Simulation summary

Within r²SCAN, YGa₂Al (Cmcm) is found to have a hyperbolic bandwidth of 0.00 eV and an average interband ε₂ between 800 and 2500 nm of 48.